Hf3Ti2S10 (space group C2/m), two-dimensional structure, 1L nanosheet; r2SCAN+D3(BJ); mean distance to the nearest neighbour 2.469 Å; height between the outermost atoms 2.934 Å; lattice constant a 3.559 Å; lattice constant b 30.70 Å
IrSiTe(001) (space group P21/c), 5.8-Å-thick slab; DFT-r2SCAN; mean distance to the nearest neighbour 2.396 Å; distance between the film's outermost nuclei 4.210 Å; shortest distance between two atoms 2.256 Å
CaMgSi2P4(100) (space group I-4), 6.3-Å-thick slab; DFT-PBEsol; mean distance to the nearest neighbour 2.329 Å; distance between the film's outermost nuclei 6.220 Å; shortest distance between two atoms 2.170 Å
NaMoF6(001) (space group Fm-3m), 12.5-Å-thick slab; DFT-r2SCAN; mean distance to the nearest neighbour 1.926 Å; distance between the film's outermost nuclei 12.15 Å; shortest distance between two atoms 1.831 Å
Fe2Ge, (10-10) surface slab, approximately 11 Å thick, with Pt on the outermost Fe sites; DFT-PBEsol; mean distance to the nearest neighbour 2.393 Å; height between the outermost atoms 10.06 Å; distance from a replaced site to the nearest atom of the rest of the film 2.469 Å
TiTaMo2(110) (space group Cmcm), 10.3-Å-thick slab; DFT-r2SCAN; mean distance to the nearest neighbour 2.619 Å; distance between the film's outermost nuclei 8.742 Å; shortest distance between two atoms 2.506 Å
PdZnIn4(101) (space group P4/mmm), 14.8-Å-thick slab; DFT-r2SCAN; mean distance to the nearest neighbour 2.753 Å; distance between the film's outermost nuclei 12.92 Å; shortest distance between two atoms 2.710 Å
delafossite ScAgO2(11-20), 6.4-Å-thick slab; DFT-HSE06; mean distance to the nearest neighbour 2.007 Å; distance between the film's outermost nuclei 4.809 Å; shortest distance between two atoms 1.968 Å
KNaMoO2F4(100) (space group P4/nmm), 9.0-Å-thick slab; DFT-HSE06; mean distance to the nearest neighbour 1.988 Å; distance between the film's outermost nuclei 8.932 Å; shortest distance between two atoms 1.733 Å
Ag7Al(100) (space group I4/mmm), 4.0-Å-thick slab; DFT-r2SCAN; mean distance to the nearest neighbour 2.747 Å; distance between the film's outermost nuclei 2.677 Å; shortest distance between two atoms 2.674 Å
TiCoSi4 (space group R-3m), (11-20) surface, 3.6 Å film; DFT-r2SCAN; mean distance to the nearest neighbour 2.283 Å; distance between the film's outermost nuclei 2.733 Å; shortest distance between two atoms 2.174 Å
CuTeSe(001) (space group P213), 12.6-Å-thick slab; DFT-r2SCAN; mean distance to the nearest neighbour 2.545 Å; distance between the film's outermost nuclei 11.22 Å; shortest distance between two atoms 2.500 Å
IrCu3Al6(11-20) (space group P3m1), 8.3-Å-thick slab; DFT-r2SCAN; mean distance to the nearest neighbour 2.453 Å; distance between the film's outermost nuclei 6.349 Å; shortest distance between two atoms 2.396 Å
Y3Sb2S(10-10) (space group P-3m1), 10.8-Å-thick slab; DFT-r2SCAN; mean distance to the nearest neighbour 2.849 Å; distance between the film's outermost nuclei 10.09 Å; shortest distance between two atoms 2.623 Å
MgPd2(010) (space group Pnma), 8.2-Å-thick slab; DFT-r2SCAN; mean distance to the nearest neighbour 2.609 Å; distance between the film's outermost nuclei 6.359 Å; shortest distance between two atoms 2.563 Å
Au2In6Sn(10-10) (space group P-3m1), 4.0-Å-thick slab; DFT-r2SCAN; mean distance to the nearest neighbour 2.779 Å; distance between the film's outermost nuclei 3.633 Å; shortest distance between two atoms 2.716 Å
BeHgZnS3 (space group Imm2), (100) surface, 3.7 Å film; DFT-HSE06; mean distance to the nearest neighbour 2.166 Å; distance between the film's outermost nuclei 3.855 Å; shortest distance between two atoms 1.992 Å
cerium monosilicide(010) (space group Pnma), 3.8-Å-thick slab; DFT-PBEsol; mean distance to the nearest neighbour 2.656 Å; distance between the film's outermost nuclei 2.017 Å; shortest distance between two atoms 2.360 Å
In2SbBi (space group I-42d), (110) surface, 9.4 Å film; DFT-r2SCAN; mean distance to the nearest neighbour 2.856 Å; distance between the film's outermost nuclei 7.739 Å; shortest distance between two atoms 2.827 Å
ZnO (space group I4/m), (100) surface, 8.2 Å film; DFT-HSE06; mean distance to the nearest neighbour 1.906 Å; distance between the film's outermost nuclei 7.370 Å; shortest distance between two atoms 1.884 Å
CeAl (space group Cmcm), (110) surface, 8.6 Å film; DFT-PBEsol; mean distance to the nearest neighbour 2.793 Å; distance between the film's outermost nuclei 7.094 Å; shortest distance between two atoms 2.592 Å
ZrNiCuAl(11-20) (space group P-6m2), 8.3-Å-thick slab; DFT-r2SCAN; mean distance to the nearest neighbour 2.484 Å; distance between the film's outermost nuclei 6.262 Å; shortest distance between two atoms 2.367 Å
Nb4B2SnAs (space group P-6m2), (11-20) surface, 5.0 Å film; DFT-r2SCAN; mean distance to the nearest neighbour 2.324 Å; distance between the film's outermost nuclei 3.878 Å; shortest distance between two atoms 2.134 Å
Cu2ZrF8 (space group I422), (101) surface, 14.1 Å film; DFT-HSE06; mean distance to the nearest neighbour 1.893 Å; distance between the film's outermost nuclei 13.16 Å; shortest distance between two atoms 1.825 Å
MnPt3O8 (space group R-3m), two-dimensional structure, N = 2 layers; r2SCAN+rVV10 (remark: not the ground state); mean distance to the nearest neighbour 1.964 Å; height between the outermost atoms 6.239 Å; mean spacing of the layers 4.293 Å
Hf2VN3(10-10) (space group P-3m1), 8.1-Å-thick slab; DFT-r2SCAN (remark: doubtful); mean distance to the nearest neighbour 2.050 Å; distance between the film's outermost nuclei 7.005 Å; shortest distance between two atoms 1.851 Å
La2Ni2Ga(110) (space group Cmmm), 11.3-Å-thick slab; DFT-r2SCAN; mean distance to the nearest neighbour 2.598 Å; distance between the film's outermost nuclei 10.27 Å; shortest distance between two atoms 2.462 Å
MgSc6Ir5(001) (space group Immm), 20.6-Å-thick slab; DFT-r2SCAN; mean distance to the nearest neighbour 2.752 Å; distance between the film's outermost nuclei 18.84 Å; shortest distance between two atoms 2.640 Å
Ta3NbV(010) (space group C2/m), 4.5-Å-thick slab; DFT-r2SCAN; mean distance to the nearest neighbour 2.591 Å; distance between the film's outermost nuclei 2.439 Å; shortest distance between two atoms 2.517 Å
RuPtO4(010) (space group P21/c), 4.5-Å-thick slab; DFT-r2SCAN; mean distance to the nearest neighbour 1.866 Å; distance between the film's outermost nuclei 4.335 Å; shortest distance between two atoms 1.800 Å
Au3In5Sb(100) (space group Imm2), 9.3-Å-thick slab; DFT-r2SCAN; mean distance to the nearest neighbour 2.817 Å; distance between the film's outermost nuclei 7.468 Å; shortest distance between two atoms 2.768 Å
Sc2Cu2Zn(100) (space group P4/mbm), 7.0-Å-thick slab; DFT-r2SCAN; mean distance to the nearest neighbour 2.594 Å; distance between the film's outermost nuclei 5.669 Å; shortest distance between two atoms 2.501 Å